Formula; Symmetry; Functional; n-type Fermi-level pinning position below the conduction band edge [eV]
Lu2Ba2Se5; Cmc21, No. 36; the study of doping limits (r²SCAN, against HSE06's band edges); -0.88